Simulation summary

When the Vac_Ga-Se_As complex in cubic gallium monoarsenide (charge 0, spin 1, about Cs symmetry, nucleus: As with 4 Ga at 2.45 to 2.47 Å, 4.08 Å from the atom with the most spin, mean of 2 alike) is calculated with DD-PBE0 on HSE06 geometries (remark: the ground state is unsure), the CQ(⁷⁵As) is 13.4 MHz and the net unpaired spin inside the atomic Voronoi polyhedron is 0.047 electrons.